We ran DFT (PBEsol) on Mg2SnGe5O8 in No. 6 (remark: doubtful) and found that its hole effective mass (harmonic mean over directions) is 1.166 m0.
We ran DFT (PBE) on K3NaTe2 in P-4m2 (remark: doubtful) and found that its hole effective mass (harmonic mean over directions) is 2.385 m0.
We ran DFT (PBEsol) on YNbO4 (yttrium niobate) in No. 13 and found that its hole effective mass (harmonic mean over directions) is 1.732 m0.
We ran DFT-LDA on ordered GaP0.6As0.4 in No. 160 and found that its hole effective mass (harmonic mean over directions) is 0.106 m0.
When Tl3Br2I in P-6m2 is calculated with WC, the hole effective mass (harmonic mean over directions) is 0.301 m0.
When AlNbAs2Br2 in No. 6 is calculated with MS2, the hole effective mass (harmonic mean over directions) is 0.716 m0.
We ran PBE+D3(BJ) on an isolated sheet of ordered SnS0.5Se1.5 in No. 12 (2-layer) and found that its hole effective mass (harmonic mean over directions) is 0.369 m0.
We ran DFT (PBEsol) on Pb3S2Se in No. 71 (remark: doubtful: the gap is so narrow that the bands may be inverted) and found that its hole effective mass (harmonic mean over directions) is 0.092 m0.
We ran DFT (PBEsol) on Sc4In2GaAlN8 in No. 8 and found that its hole effective mass (harmonic mean over directions) is 0.484 m0 and its E_mix (ref. Sc4In3AlN8 and Sc4Ga3AlN8, both Cm) is 5.506 meV per atom.
We ran r2SCAN+D3(BJ) on a sheet of α-PtO2 in P-3m1 (4 layers) and found that its hole effective mass (harmonic mean over directions) is 1.928 m0.
We ran revPBE on ZnHgIn4S8 in No. 216 and found that its hole effective mass (harmonic mean over directions) is 1.094 m0 and its E_mix (ref. ZnIn2S4 and HgIn2S4, both Fd-3m) is 7.775 meV per atom.
We ran DFT-LDA on Sr3ZrTi2O9 in No. 65 and found that its hole effective mass (harmonic mean over directions) is 1.274 m0.
We ran mBJ on K4AgAuAs2 in No. 12 (remark: doubtful) and found that its hole effective mass (harmonic mean over directions) is 2.694 m0.
We ran DFT (PBE) on ScInAl2Zn2O8 in No. 6 (remark: doubtful) and found that its hole effective mass (harmonic mean over directions) is 1.936 m0.
When an isolated sheet of PAsO4 in No. 62 (2-layer) is calculated with r2SCAN+D3(BJ) (remark: doubtful), the hole effective mass (harmonic mean over directions) is 5.522 m0.
We ran DFT-LDA on an isolated sheet of 3R-molybdenum diselenide in No. 160 (4-layer) and found that its hole effective mass (harmonic mean over directions) is 0.994 m0.
We ran RPBE on Sc2AlN3 in No. 15 and found that its hole effective mass (harmonic mean over directions) is 0.411 m0.
When an isolated sheet of PbFCl-type SrFI (1-layer) is calculated with DFT-LDA (remark: doubtful), the hole effective mass (harmonic mean over directions) is 0.784 m0.
When Cs2Y2Hg2Se5S in No. 38 is calculated with vdW-DF-cx, the hole effective mass (harmonic mean over directions) is 0.465 m0 and the E_mix (ref. CsYHgSe3 and CsYHgS3, both Cmcm) is -1.542 meV per atom.
We ran r2SCAN meta-GGA on MgHg2Te3 in No. 119 and found that its hole effective mass (harmonic mean over directions) is 0.131 m0.
We ran PBEsol+D3(BJ) on Ca4Bi2S in Fmmm and found that its hole effective mass (harmonic mean over directions) is 0.173 m0.
We ran DFT (PBEsol) on an isolated sheet of InGaSeTe in No. 160 (1-layer) and found that its hole effective mass (harmonic mean over directions) is 3.308 m0.
When Cs2SiCl2F4 in I4/mmm is calculated with DFT-LDA, the hole effective mass (harmonic mean over directions) is 1.647 m0.
When WMoSTe3 in No. 12 is calculated with rVV10, the hole effective mass (harmonic mean over directions) is 1.549 m0.
We ran r2SCAN meta-GGA on Mg2ZnCd3O6 in Cm and found that its hole effective mass (harmonic mean over directions) is 0.709 m0 and its E_mix (ref. MgZn2O3 and MgCd2O3, both Cm) is -3.647 meV per atom.
We ran DFT-LDA on an isolated sheet of WMoS2Te2 in No. 8 (2-layer) and found that its hole effective mass (harmonic mean over directions) is 3.159 m0.
When CdHfAs2O8 in No. 119 is calculated with DFT (PBE), the hole effective mass (harmonic mean over directions) is 1.060 m0.
When Sn2SeO3 in R-3m is calculated with DFT-LDA, the hole effective mass (harmonic mean over directions) is 1.979 m0.
When an isolated sheet of NiTiCl6 in No. 146 (1-layer) is calculated with PBE+D3(BJ) (remark: doubtful), the hole effective mass (harmonic mean over directions) is 3.829 m0.
We ran revTPSS on Ge3N4 in I-43d (remark: doubtful) and found that its hole effective mass (harmonic mean over directions) is 1.450 m0.
When MoSeTe in No. 164 is calculated with PBE+D3(BJ), the hole effective mass (harmonic mean over directions) is 1.093 m0.
We ran DFT (PBE) on Cd2Zn6SeS5Te2 in No. 35 (remark: doubtful) and found that its hole effective mass (harmonic mean over directions) is 0.260 m0.